CsCoS2 (space group Immm) / r2SCAN-L / DOS within ~0.2 eV of EF 0.612 states/eV per atom / spin polarisation near the Fermi level 41.67 % / highest spin magnetic moment among all atomic sites 2.240 Bohr magnetons
Y2HfTi3Ir4 (space group C222), -1.6% uniaxial strain along [100] / PBEsol / DOS within ~0.2 eV of EF 0.972 states/eV per atom / strain energy per atom 2.185 meV per atom / uniaxial stress (tension positive) -2.163 GPa